First-principles data

Formula  Space group  System  Functional  Remark  Result
KRb3Pt2H4  P-4m2  -2.4% uniaxial strain along [100]  PBEsol  -  V/N 25 Å3/atom
Ga5BP6  Pmm2  -  PET-OMAD-S+D3(BJ) (machine-learned potential)  -  ΘD (elastic) 444.5 K
Na5H3F2  C2/m  -  PBEsol  -  bulk modulus B 32 GPa
silylpotassium (KSiH3)  P21/m  -  SCAN+rVV10  -  calculated bandgap 2.2 eV
FeMn3Al4  P4/mmm  -  PBEsol  doubtful: it relaxed to a cell whose proportions differ from the given one's by over 8%  E_f -0.3 eV per atom
Y3In3Bi2O14  C2  -  SevenNet-0 (machine-learned potential)  doubtful: the cell and its end members may not have kept one structure  alloy formation enthalpy from the Cmcm parent compounds Y3BiO7 and In3BiO7 7.770 meV atom⁻¹
CaLaPdCu  F-43m  -  LDA  -  c44 26.59 GPa; Voigt-Reuss-Hill Poisson ratio ν_VRH 0.339; longitudinal sound speed in the polycrystalline material 3.947 km s⁻¹; shear sound speed (polycrystalline) 1.950 km s⁻¹; ΘD (elastic) 234.3 K
Pb3GeO4  I4mm  -  r2SCAN  -  V/N 19 Å3/atom
Gd3CsNa2S6  C2/m  -  r2SCAN  -  V/N 26 Å3/atom
AgIn2PSe2  I-4m2  -1% biaxial strain in the (001) plane  PET-MAD-S 1.6 (machine-learned potential)  without LO-TO splitting  maximum zone-center phonon frequency (no LO-TO splitting) 315 cm-1
Ni2CuAl  P4/mmm  -  PBEsol  -  c13 165.2 GPa; c33 239.3 GPa; c44 142.8 GPa; Drude ħω_p (rms average over x, y and z) 3.917 eV; in-plane Drude plasma frequency 3.400 eV; c-axis Drude plasma frequency 4.787 eV
Na2LiInI4  I4/mmm  -  WC  -  E_f -1.2 eV per atom
YZrIr2Al  I-4m2  -  LDA  -  V/N 19 Å3/atom
V3MoRu2  P4/mmm  -  r2SCAN  -  V/N 14 Å3/atom
niobium metal (Nb)  -  -  OFR2  -  DOS within ~0.2 eV of EF 1.538 states/eV per atom; Fermi-surface average of vF 5.548 10⁵ m/s
BiSO3F  P21/m  -  PBEsol  -  relative permittivity εr (electronic contribution, averaged over directions) 3.649; directionally averaged long-wavelength refractive index 1.910